DFT results

Cmcm SrSn(010)/Cmcm Hf$_{3}$AlN(010) interface / r2SCAN+rVV10 / work of separation (WoS): 1.86 J m⁻² / shortest nearest-neighbor distance across the interface: 3.03 Å / Φ(SrSn) − Φ(Hf$_{3}$AlN): -2.31 eV
Fm$\bar{3}$m strontium telluride (100)/F$\bar{4}$3m boron arsenide (110) interface, coincidence cell 2 / r2SCAN+rVV10 / work of separation (WoS): 0.385 J m⁻² / shortest nearest-neighbor distance across the interface: 2.41 Å / dipole-induced potential shift at the interface: -1.14 eV
Im$\bar{3}$m lithium(100)/P4/nmm TaMoN(001) interface / r2SCAN+rVV10 / work of separation (WoS): 1.57 J m⁻² / shortest nearest-neighbor distance across the interface: 1.92 Å / Φ(Li) − Φ(TaMoN): 0.390 eV
P1 Sb1 Ti2 (P6$_{3}$/mmc) / r²SCAN / B$_{0}$: 121 GPa
P4$_{2}$/mnm iridium oxide (100)/R3m barium titanate (11$\bar{2}$0) interface / r2SCAN+rVV10 / shortest nearest-neighbor distance across the interface: 1.95 Å / dipole-induced potential shift at the interface: 1.82 eV
Fm$\bar{3}$m titanium nitride (100)/R$\bar{3}$m KPrTe$_{2}$(10$\bar{1}$4) interface / r2SCAN+rVV10 (remark: this method failed a lab check: work of separation) / work of separation (WoS): 0.566 J m⁻²
Cmcm SrSn(010) on a P3$_{1}$21 gallium phosphate (10$\bar{1}$2) substrate / r2SCAN+rVV10 with HSE06 band edges (remark: this method failed a lab check: a barrier's change between two metals on one substrate) / electron barrier height: 2.91 eV / hole barrier height: 3.80 eV
Pnma GeSe(001) on F-43m ZnTe(110) / r2SCAN+rVV10 with HSE06 band edges / valence-band offset (GeSe minus ZnTe): 0.410 eV / conduction-band offset (GeSe minus ZnTe): -0.293 eV